With DD-PBE0 on HSE06 geometries, we obtain for Ni on Ti's site in anatase TiO2 in I41/amd (charge +1, spin 1/2, about Cs symmetry, nucleus: O with 3 Ti at 1.92 to 2.00 Å, 2.74 Å from the atom with the most spin, mean of 2 alike) (remark: a lower, rearranged state exists) a ¹⁷O A_iso of -6.88 MHz, an electron–nuclear dipolar coupling constant T for ¹⁷O (A∥ = A_iso + 2T) of -6.17 MHz, a ¹⁷O nuclear quadrupole coupling e²Qq/h of -1.13 MHz and a Voronoi spin population of the atom of 0.035 electrons. Calculations on an O atom (bonded to 1 Ga and 2 Zn; 3.84 Å from the defect) at interstitial H (charge +1; as a hydroxyl; nearest metals Zn at 2.4 Å, Ga at 2.4 Å, Ga at 2.5 Å, Zn at 2.6 Å and Ga at 2.7 Å) in amorphous Ga-Zn mixed oxide with a molar Ga-to-Zn ratio of 2:1 with r²SCAN (remark: such values missed their lab check; a learned potential made the glass) yield a ¹⁷O C_Q of 4.94 MHz and an asymmetry parameter η of the electric field gradient tensor of 0.44. With r2SCAN on r2SCAN+rVV10 geometries, we obtain for a Zr atom (in C9H24N3Zr; bonded to 3 N, and to N of the surface) of the adsorbed product of the step Zr(NEtMe)4 → Zr(NEtMe)3* + NEtMe* on bare, unpassivated (100) TiN (adsorption density 0.86 nm⁻²) (remark: the product may have lower forms) a ground-state q_Bader(Zr) of 2.10 e, a Bader charge on core-ionised Zr, counting the hole's positive charge of 1.75 e and a screening electrons gained by the adsorbate with the core hole (Bader count, which overstates charge transfer) of 1.18. Calculations on Co(Me-amd)2 adsorbed on Co/Si-terminated CoSi(100) precovered with 14.1 Si per nm² (1.56 nm² cell, Me-amd: N,N'-dimethylacetamidinate) with r2SCAN+rVV10//rev-vdW-DF2 (remark: the same calculation in rev-vdW-DF2 missed its lab check on clean surfaces; the surface itself rearranges; the slab's lower magnetic state isn't used; may be bound too weakly, as this method favours another spin) yield an adsorption energy, with more negative values meaning stronger binding of -3.83 eV. With LAK on r2SCAN geometries, we obtain for an In atom (bonded to 5 O at 2.07 to 2.15 Å) in amorphous In-Ga mixed oxide with a molar In-to-Ga ratio of 1:2 (quenched structure 5, no defects) (remark: such values missed their lab check, which had only other elements; a learned potential made the glass) a QCC C_Q for In-115 of 272 MHz. Calculations on a nearest-neighbor Sn(Hf)–W(Hf) pair in m-hafnium oxide (charge -1, spin 1/2, about C1 symmetry, nucleus: W with 7 O at 2.03 to 2.18 Å, part of the defect and with the most spin) with HSE (remark: this charge is never the stable one; may be spin-contaminated) yield a Voronoi spin population of the atom of 1.460 electrons, a spin-up minus spin-down s occupation in the atom's PAW sphere of 0.070 electrons, an atomic p spin population ρ_p (PAW sphere) of 0.005 electrons and a d-projected spin magnetization within the atom's PAW sphere of 1.392 electrons. Calculations on a nearest-neighbor Be(In)–Vac(P) pair in zinc blende indium phosphide (charge 0, Cs symmetry, local vibrational mode: the highest of 9) with r²SCAN yield a KE(defect Be)/KE(mode) of 0.83, a mode KE fraction on one P at 2.17 Å from defect Be (higher of 2 values) of 0.09, a lesser of the fractional contributions to the mode kinetic energy from the 2 P neighbours 2.17 Å away from the Be of the defect of 0.08 and a vibration angle of the defect's Be atom from a ⟨110⟩ direction of 2 deg. With r2SCAN with semicore states, we obtain for an O atom (bonded to 3 In and 1 Ga at 1.87 to 2.31 Å) in amorphous In-Ga mixed oxide with a molar In-to-Ga ratio of 2:1 (quenched structure 3, no defects) (remark: such values missed their lab check; a learned potential made the glass; the sign means little, as η is near 1) a ¹⁷O C_Q of 2.85 MHz. With r²SCAN, we obtain for rhenium interstitial migration in orthorhombic TiSi2 (titanium disilicide) in Cmcm, orthorhombic (a < c < b) (remark: not checked against measurements) a migration barrier E_m (∥ [100]) of 3.19 eV, a barrier to migration parallel to the (010) plane of 3.23 eV, an upper limit on the migration energy for diffusion in all three dimensions of 4.25 eV and a formation energy of the highest transition state for Re migration, referenced to bulk Re of 5.81 eV. Calculations on an O atom (bonded to 1 In and 2 Ga; 3.60 Å from the defect) at interstitial H (charge -1; as H on metal; nearest metals In at 1.7 Å, Ga at 2.3 Å, Ga at 2.7 Å, Ga at 2.9 Å and Ga at 3.0 Å) in amorphous In-Ga mixed oxide with a molar In-to-Ga ratio of 1:5 with r²SCAN (remark: such values missed their lab check; a learned potential made the glass; usually not the lowest form at this charge; includes a lasting rearrangement of the glass) yield a ¹⁷O C_Q of 4.83 MHz and an asymmetry parameter η of the electric field gradient tensor of 0.77. With r²SCAN, we obtain for an O atom (bonded to 3 In; 2.89 Å from the defect) at interstitial H (charge -1; as a hydroxyl; nearest metals In at 2.6 Å, In at 2.7 Å, In at 2.7 Å, In at 2.9 Å and In at 3.5 Å) in amorphous In2O3 (remark: not checked against measurements; a learned potential made the glass; it may ionize in a larger cell; metals trap two of the electrons, and in HSE06 such forms are almost never as stable as charge +1; includes a lasting rearrangement of the glass; without the cell's charged background, about 0.2 eV higher per unit of positive charge; with the core hole its sign may differ) an initial-state O 1s core-level binding energy shift relative to the O average in the defect-free film of -0.48 eV and an O 1s BE shift (initial state only, same atom, defective minus pristine) of 0.04 eV. Calculations on the reaction CH2OH* → CHOH* + H* on Al/Cu-terminated η2-CuAl(001) (axes b < c < a) with rev-vdW-DF2 (remark: this method missed its lab check) yield an energy barrier for the surface reaction from the adsorbed initial state of 1.74 eV.